DFT results

* Ba-Zn-In compound BaZnIn4 (space group #63): r2SCAN mean Bader effective charge QB of Ba 1.16 e, mean Bader effective charge QB of Zn -0.29 e, mean Bader effective charge QB of In -0.22 e
* Nb-W-Mo compound NbW4Mo5 (space group #123): r2SCAN elastic stiffness C11 504 GPa, elastic stiffness C12 169 GPa, elastic stiffness C13 171 GPa, elastic stiffness C33 497 GPa, elastic stiffness C44 112 GPa, elastic stiffness C66 114 GPa
* Y-Ni-Ag compound YNi4Ag (space group #216): r2SCAN Y-site Vzz 0.00 ×10²¹ V/m², Ni-site Vzz -0.24 ×10²¹ V/m², ηQ(Ni) 0.00, absolute value of the nuclear quadrupole coupling constant of nickel 0.937 MHz, highest NQR transition frequency for Ni 0.468 MHz, Ag-site Vzz 0.00 ×10²¹ V/m²
* Ni-Rh-Pd compound NiRhPd14 (space group #38): r2SCAN magnetization M 0.5 Bohr magnetons per atom